* IrSi (iridium monosilicide) (Pnma, orthorhombic), interstitial Ti diffusion, lattice parameters b < a < c: optB86b-vdW on r²SCAN geometries (remark: not checked against measurements) E$_m$ along [010] 1.18 eV, migration barrier within the (100) plane 1.18 eV, activation energy for migration in three dimensions 1.66 eV, formation energy of the highest transition state for Ti migration, referenced to bulk Ti 2.12 eV, energy of the true interstitial relative to the lowest-energy configuration, in which it occupies a host site 0.32 eV, E$_m$ for the direct interstitial mechanism, solute never residing on a host site 0.86 eV
* clean (110) surface of AlSb, reaction SiH4(g) → SiH3* + H* (dissociative adsorption; SiH3 goes to the Sb atom and H to the Al atom) at two bonded surface atoms (bare Al and bare Sb), 1.61 nm² surface cell: r²SCAN+rVV10 (remark: this method missed its lab check on barriers) ΔE‡ (from the adsorbed state) 1.07 eV, E$_{TS}$ relative to separated reactants 0.67 eV, reverse barrier 1.27 eV, effective energy barrier (largest climb from any state to any later state on the path) 1.07 eV